[rev-vdW-DF2] Mo((CH3)3CN)2(NH3)(ads) → Mo((CH3)3CN)2(ads) + NH3(ads) on the Mo/N-terminated β-Mo2N(001) surface: r(Mo···N) of the scissile bond in the transition structure = 2.97 Å, rigid-slab imaginary frequency at the first-order saddle point, given as a positive number = 147 cm^-1, Q_ads^TS (Bader, net) = -0.80 e, zero-point energy contribution to the forward activation barrier = -0.07 eV